GFN1-xTB (tight binding) predicts that Ga4AlAsP3Sb in Cm has an excess enthalpy over a mechanical mixture of Cm Ga₄AlAs₄Sb and Cm Ga₄AlP₄Sb of -15.14 meV/atom.